trigonal NbMoN2 (space group P-3m1, #164) / PET-OMat-S (machine-learned potential) / shear modulus (Hill average) 192.4 GPa / Young's modulus (Hill average) 480.7 GPa / elastic constant C11 491.8 GPa / elastic constant C12 202.3 GPa / elastic constant C13 202.9 GPa / elastic constant C33 713.6 GPa